Calculated properties

r²SCAN predicts that a neutral missing aluminum atom (V_Al) in Sr2Ga3Al (No. 187) (24 atoms per supercell, pure elements as reference) has an E_f of 1.32 eV.